We ran PBE+D3(BJ) on SeTeW (Pm) and found that its ⟨dNN⟩ (W site, 8-fold coordination) is 2.710 Å.